Calculated properties

| Formula | Symmetry | Functional | Result |
|---|---|---|---|
| Li3La2AlSn4 | P-4m2 | r²SCAN | La 5d PDOS at EF (states/eV/La atom) 0.14; La 4f PDOS at EF (states/eV/La atom) 0.032; Al 3p PDOS at EF (states/eV/Al atom) 0.025; Sn 5s PDOS at EF (states/eV/Sn atom) 0.012; Sn 5p PDOS at EF (states/eV/Sn atom) 0.11 |
| post-spinel Mn2NaO4 | - | r2SCAN+U | ⟨V_Bader⟩(Na) 7.5 Å3; ⟨V_Bader⟩(Mn) 7.4 Å3; ⟨V_Bader⟩(O) 12.1 Å3 |
| Rb2NbCl6 (rubidium niobium chloride) | Fm-3m, #225 | r2SCAN+rVV10 | valence band edge splitting ΔEv between spin channels 2.44 eV; opposite-spin conduction band edge above the CBM 0.46 eV |
| wurtz-stannite Cu2S4SiZn | - | r²SCAN | electron effective mass 0.28 m_e |
| B2CuO6Sr2 | P21/c, #14 | r²SCAN | B/G ratio 2.60; vl 5.47 km s⁻¹; transverse sound velocity 2.76 km s⁻¹; average sound velocity 3.09 km s⁻¹; T_Debye 399 K; minimal lattice thermal conductivity (k_min) 1.1 W/m·K |
| Y-Zn-In compound Y3Zn2In2 | C2/m, #12 | r²SCAN | ⟨V_Bader⟩(Y) 18.3 Å3; ⟨V_Bader⟩(Zn) 23.0 Å3; ⟨V_Bader⟩(In) 36.2 Å3 |
| BaCuAs (barium copper arsenide) | P63/mmc, #194 | r2SCAN+rVV10 | bulk modulus 60 GPa |
| Ba3PTe | P21/m, #11 | r2SCAN+rVV10 | average Bader charge of Ba 1.14 e; average Bader charge of P -1.92 e; average Bader charge of Te -1.50 e |